{"formula": "K2MgO2", "sg": "#72", "xc": "r2SCAN", "lattice thermal conductivity along the most conductive direction at room temperature (BTE, r2SCAN) [W m⁻¹ K⁻¹]": 6.08}
{"formula": "K3P", "sg": "#194", "xc": "HSE06+D3", "calculated minimum direct band gap [eV]": 1.10, "density ρ [g/cm^3]": 1.91, "formation energy with respect to competing phases [meV/atom]": -47}
{"formula": "Sr3Ga2P4", "sg": "#15", "case": "(101) face", "xc": "r2SCAN", "E_surf [J m-2]": 0.5}
{"formula": "Pb(OH)I", "sg": "#62", "xc": "r2SCAN", "density ρ [g/cm^3]": 6.59, "formation energy with respect to competing phases [meV/atom]": -33, "cohesive energy per atom [eV per atom]": 3.36, "lab value": "density 6.827 g/cm³ (iodolaurionite, single crystal, 288 K, specific gravity)"}
{"formula": "Mg2CoH5", "sg": "#129", "xc": "Boltzmann equation in r2SCAN", "coherence fraction κC/(κP + κC) at room temperature from r2SCAN BTE calculations [%]": 4.39, "max/min LTC anisotropy at room temperature (DFT-r2SCAN + BTE)": 1.20, "smallest principal value of the lattice thermal conductivity tensor at room temperature calculated with the r²SCAN functional [W m⁻¹ K⁻¹]": 7.90, "average phonon linewidth-to-frequency ratio at room temperature from the Boltzmann transport equation with r2SCAN [%]": 5.37, "average lattice thermal conductivity at room temperature from the Boltzmann transport equation with r2SCAN [W m⁻¹ K⁻¹]": 8.89}
{"formula": "FeB-type HfSi", "xc": "the bands' velocities (r2SCAN, with PBEsol's spin-orbit correction)", "intraband plasma energy at the r2SCAN level [eV]": 2.40}
{"formula": "MgBeTe2", "sg": "#122", "xc": "HSE06", "aa component of the lattice thermal conductivity tensor at room temperature (phonon Boltzmann equation, DFT-HSE06) [W m⁻¹ K⁻¹]": 16.94, "κ_lat along the b axis at room temperature from the phonon Boltzmann equation in HSE06 [W m⁻¹ K⁻¹]": 16.94, "c-axis lattice thermal conductivity at room temperature from the Boltzmann transport equation with HSE06 [W m⁻¹ K⁻¹]": 14.77, "phonon mean free path at 50% cumulative lattice thermal conductivity at room temperature (BTE, HSE06) [nm]": 102.1, "isotropic average of κl at room temperature in the absence of isotopic disorder (HSE06 Boltzmann transport calculation) [W m⁻¹ K⁻¹]": 18.58, "HSE06-BTE ratio of four-phonon to total scattering for heat-conducting modes at room temperature [%]": 14.0}
{"formula": "EuMoO4", "sg": "I41/a", "xc": "r2SCAN+U+rVV10", "ΔHf [eV per atom]": -2.7}
{"formula": "Ba3AlSb3", "sg": "Cmce", "xc": "HSE06", "calculated minimum direct band gap [eV]": 0.98}
{"formula": "LiCaSn", "sg": "P-6m2", "xc": "r2SCAN, with independent particles", "imaginary refractive index k of the film at 193 nm": 1.72, "n_film(193 nm)": 0.77}
{"formula": "CaRh2O4", "sg": "#62", "xc": "r2SCAN's bands fitted to HSE06's (with spin-orbit coupling)", "SOC-included HSE06 gap of the input bands [eV]": 2.76}
{"formula": "CuHg2BS4", "sg": "#82", "xc": "r2SCAN", "bulk modulus [GPa]": 81}
{"formula": "CoRu2S4", "sg": "#160", "xc": "r2SCAN", "remark": "the magnetic order is undecided", "maximum on-site magnetic moment [Bohr magnetons]": 2.14, "magnetization [T]": 0.00, "magnitude of the spin polarization at the Fermi level [%]": 0.00}
{"formula": "Cd3BeSe4", "sg": "#215", "case": "(100) face", "xc": "r2SCAN+rVV10", "E_surf [J m-2]": 0.7}
{"formula": "Sc3ZrN4", "sg": "#65", "xc": "r2SCAN", "mean atomic volume [A^3/atom]": 12}
{"formula": "Ti2Mo2C3", "sg": "#12", "xc": "phonons alone in r2SCAN, at 300 K", "electron mean free path λ at room temperature (r2SCAN, with any SOC correction) [nm]": 7.5, "resistivity due to phonon scattering at room temperature, calculated with the r2SCAN functional and any correction for spin-orbit interaction [micro-ohm cm]": 21.45}
{"formula": "FeCoP", "sg": "#62", "xc": "PBEsol", "average phonon-limited current spin polarization [%]": 87, "maximum current spin polarization in any direction (electron–phonon scattering only) [%]": 94, "absolute value of the average spin polarisation of the phonon-limited current [%]": 87, "smallest principal value of the phonon-limited resistivity tensor at room temperature [micro-ohm cm]": 49.04}
{"formula": "BiCdSe2Br", "sg": "#62", "xc": "HSE06+D3", "magnetic moment per atom [μB/atom]": 0.0}
{"formula": "Sc3AsTe3", "sg": "I4132", "xc": "r2SCAN", "shear modulus [GPa]": 35, "modulus of elasticity in tension [GPa]": 86}
{"formula": "Li2SrCu2P2", "sg": "#166", "case": "(0001) face", "xc": "r2SCAN", "E_surf [J m-2]": 0.5}
{"formula": "CuZnScTe3", "sg": "#12", "case": "element: Cu", "xc": "r2SCAN, harmonic", "RMS displacement of Cu along one axis at 298 K (r2SCAN) [Å]": 0.1252}
{"formula": "Rb2GeSe3", "sg": "C2/m", "xc": "a fit to the RPA's screening (on r2SCAN's bands)", "screening parameter μ [Å⁻¹]": 1.15}
{"formula": "GaSn2Sb", "sg": "#122", "xc": "Boltzmann equation in r2SCAN+rVV10", "wave-like tunneling fraction of the lattice thermal conductivity at room temperature from r2SCAN with van der Waals corrections [%]": 1.23, "mean fractional phonon linewidth ⟨Γ/ω⟩ at room temperature from vdW-corrected r²SCAN [%]": 0.9}
{"formula": "ScTaGe", "sg": "#129", "xc": "r2SCAN", "shear modulus [GPa]": 53, "modulus of elasticity in tension [GPa]": 139}
{"formula": "Sm2AlS", "sg": "#63", "xc": "Boltzmann equation in r2SCAN", "remark": "without scattering by electrons; metallic, and in good metals electrons carry most of the heat; the lattice part leaves out scattering by electrons, so may be too high", "max/min LTC anisotropy at room temperature (DFT-r2SCAN + BTE)": 1.95, "κ_lat along the lowest-conductivity axis (T = 300 K, BTE, r²SCAN) [W m⁻¹ K⁻¹]": 5.22, "average κL (r2SCAN, 300 K) [W m⁻¹ K⁻¹]": 8}
{"formula": "NiPdSi2", "sg": "Pmc21", "xc": "r2SCAN+rVV10", "ΔHf [eV per atom]": -0.5}
{"formula": "PdSbSe", "sg": "#198", "case": "(100) face", "xc": "r2SCAN", "WF [eV]": 4.9}
{"formula": "Ba2GeTe2Se2", "sg": "#11", "xc": "HSE06", "calculated energy gap [eV]": 1.6}
{"formula": "Tl2PbO4", "sg": "#227", "xc": "r2SCAN", "shear modulus [GPa]": 18, "modulus of elasticity in tension [GPa]": 52}
{"formula": "SnVO(PO4)", "sg": "#2", "xc": "r2SCAN+U", "bulk modulus [GPa]": 81}
{"formula": "AuAsO4", "sg": "#15", "xc": "HSEsol", "calculated energy gap [eV]": 3.9}
{"formula": "Cd(C5H3O2N2)(N3)", "sg": "#14", "xc": "DD-r2SCANH with spin-orbit coupling", "calculated energy gap [eV]": 5.2}